DFT results

Q: What does r2SCAN+D3(BJ) give for AuPt2Zn (I-4m2) (-1% biaxial strain in the (001) plane)?
A: The average volume per atom is 15.1 Å^3/atom.

Q: What does GW (G₀W₀@r2SCAN) give for Bi<sub>2</sub>SSe<sub>2</sub> (C2/m, no. 12)?
A: The calculated direct gap E<sub>g</sub>,dir is 1.516 eV.

Q: What does r2SCAN+D3(BJ)-ATM give for LaSeO (Cmce, no. 64)?
A: The calculated E<sub>gap</sub> is 0.93 eV.

Task: estimate the r²SCAN result for TaVSn (Imma, no. 74) (remark: without LO-TO splitting).
Answer: highest phonon wavenumber at q = 0 (without LO–TO splitting) 400 cm^-1

Task: estimate the MACE-MPA-0 (machine-learned potential) result for zinc metasilicate (R-3c, no. 167).
Answer: G<sub>Hill</sub> 36.66 GPa, Young's modulus (Voigt–Reuss–Hill average) 98.64 GPa, second-order elastic constant C<sub>11</sub> 212.5 GPa, second-order elastic constant C<sub>12</sub> 114.8 GPa, second-order elastic constant C<sub>13</sub> 55.47 GPa and second-order elastic constant C<sub>33</sub> 132.8 GPa

Task: estimate the PBEsol result for Al<sub>2</sub>GaP<sub>3</sub> (R3, no. 146).
Answer: ε(0) 11.2

Task: estimate the PBEsol result for Sn4Se5 (I4/m).
Answer: second-order elastic constant C<sub>33</sub> 96.24 GPa, second-order elastic constant C<sub>44</sub> 10.89 GPa, Poisson's ratio (Voigt–Reuss–Hill average) 0.333, longitudinal acoustic velocity (polycrystalline average) 3.386 km s⁻¹, aggregate shear-wave velocity V<sub>S</sub> 1.695 km s⁻¹ and θ<sub>D</sub> from the mean sound velocity 189.3 K

Q: What does RS-DDH give for potassium tantalum oxide (Cmmm, no. 65)?
A: The calculated E<sub>gap</sub> is 4.15 eV.
In the lab, KTaO3 (perovskite) shows a band gap of 3.5 eV (indirect).